First-principles data

K2InBr3 [I4/mmm] by the Bethe-Salpeter equation (on r2SCAN's bands) => total oscillator strength of the lowest bright exciton 1.35 per nm³, exciton singlet–triplet splitting 211.6 meV, polarization-maximized oscillator strength of the lowest bright excitonic transition 2.0 per nm³, BSE-calculated electron–hole binding energy of the lowest-lying spin-singlet exciton 0.447 eV, energy of the first bright exciton relative to the lowest singlet exciton 0.000 meV, energy spacing from the lowest singlet exciton (S1) to the first nondark one 0.000 meV
Cs3Mg2Cl7 [I4/mmm] by the Bethe-Salpeter equation (on r2SCAN's bands) => total oscillator strength of the lowest bright exciton 2.56 per nm³, exciton singlet–triplet splitting 182.1 meV, polarization-maximized oscillator strength of the lowest bright excitonic transition 3.8 per nm³, BSE-calculated electron–hole binding energy of the lowest-lying spin-singlet exciton 0.886 eV, energy of the first bright exciton relative to the lowest singlet exciton 0.000 meV, energy spacing from the lowest singlet exciton (S1) to the first nondark one 0.000 meV
RbNaSnO3 [C2/c] by the Bethe-Salpeter equation (on r2SCAN's bands) => total oscillator strength of the lowest bright exciton 0.45 per nm³, polarization-maximized oscillator strength of the lowest bright excitonic transition 1.3 per nm³, BSE-calculated electron–hole binding energy of the lowest-lying spin-singlet exciton 0.708 eV, energy of the first bright exciton relative to the lowest singlet exciton 0.000 meV, energy spacing from the lowest singlet exciton (S1) to the first nondark one 0.000 meV
AgRh(CO3)2 [R-3c] by the Bethe-Salpeter equation (on r2SCAN's bands) => total oscillator strength of the lowest bright exciton 0.72 per nm³, exciton singlet–triplet splitting 486.4 meV, polarization-maximized oscillator strength of the lowest bright excitonic transition 1.1 per nm³, BSE-calculated electron–hole binding energy of the lowest-lying spin-singlet exciton 1.467 eV, energy of the first bright exciton relative to the lowest singlet exciton 918 meV, energy spacing from the lowest singlet exciton (S1) to the first nondark one 918 meV
GaOCl [Pca21] by the Bethe-Salpeter equation (on r2SCAN's bands) => total oscillator strength of the lowest bright exciton 0.31 per nm³, polarization-maximized oscillator strength of the lowest bright excitonic transition 0.9 per nm³, BSE-calculated electron–hole binding energy of the lowest-lying spin-singlet exciton 0.740 eV, energy of the first bright exciton relative to the lowest singlet exciton 0.000 meV
ordered K0.2Na0.8Cl [R-3m] by the Bethe-Salpeter equation (on r2SCAN's bands) => total oscillator strength of the lowest bright exciton 1.51 per nm³, exciton singlet–triplet splitting 108.2 meV, polarization-maximized oscillator strength of the lowest bright excitonic transition 2.3 per nm³, BSE-calculated electron–hole binding energy of the lowest-lying spin-singlet exciton 0.942 eV, energy of the first bright exciton relative to the lowest singlet exciton 0.000 meV, energy spacing from the lowest singlet exciton (S1) to the first nondark one 0.000 meV
KSb4F13 [I4/m] by the Bethe-Salpeter equation (on r2SCAN's bands) => total oscillator strength of the lowest bright exciton 8.42 per nm³, exciton singlet–triplet splitting 1270.8 meV, polarization-maximized oscillator strength of the lowest bright excitonic transition 12.6 per nm³, BSE-calculated electron–hole binding energy of the lowest-lying spin-singlet exciton 1.504 eV, energy of the first bright exciton relative to the lowest singlet exciton 115 meV
HB4O5F3 [P21] by the Bethe-Salpeter equation (on r2SCAN's bands) => total oscillator strength of the lowest bright exciton 0.12 per nm³, exciton singlet–triplet splitting 299.4 meV, polarization-maximized oscillator strength of the lowest bright excitonic transition 0.4 per nm³, BSE-calculated electron–hole binding energy of the lowest-lying spin-singlet exciton 1.629 eV, energy of the first bright exciton relative to the lowest singlet exciton 0.000 meV, energy spacing from the lowest singlet exciton (S1) to the first nondark one 0.000 meV
Cs2NaInBr6 [Fm-3m] by the Bethe-Salpeter equation (on r2SCAN's bands) => total oscillator strength of the lowest bright exciton 1.31 per nm³, exciton singlet–triplet splitting 135.6 meV, polarization-maximized oscillator strength of the lowest bright excitonic transition 1.3 per nm³, BSE-calculated electron–hole binding energy of the lowest-lying spin-singlet exciton 0.659 eV, splitting between the lowest singlet exciton and the first bright exciton 400 meV
wurtzite AlN [P63mc] by the Bethe-Salpeter equation (on r2SCAN's bands) => total oscillator strength of the lowest bright exciton 0.85 per nm³, polarization-maximized oscillator strength of the lowest bright excitonic transition 2.6 per nm³, BSE-calculated electron–hole binding energy of the lowest-lying spin-singlet exciton 0.220 eV, energy of the first bright exciton relative to the lowest singlet exciton 0.000 meV, energy spacing from the lowest singlet exciton (S1) to the first nondark one 0.000 meV [expt.: exciton binding energy 53 meV (wurtzite, polarization-resolved photoluminescence)]
Cs3Rb(TeO3)2 [P321] by the Bethe-Salpeter equation (on r2SCAN's bands) => total oscillator strength of the lowest bright exciton 0.48 per nm³, exciton singlet–triplet splitting 729.4 meV, BSE-calculated electron–hole binding energy of the lowest-lying spin-singlet exciton 1.716 eV, energy of the first bright exciton relative to the lowest singlet exciton 0.000 meV
AlPS4 [P222] by the Bethe-Salpeter equation (on r2SCAN's bands) => total oscillator strength of the lowest bright exciton 0.32 per nm³, exciton singlet–triplet splitting 318.5 meV, polarization-maximized oscillator strength of the lowest bright excitonic transition 1.0 per nm³, BSE-calculated electron–hole binding energy of the lowest-lying spin-singlet exciton 1.203 eV, energy of the first bright exciton relative to the lowest singlet exciton 818 meV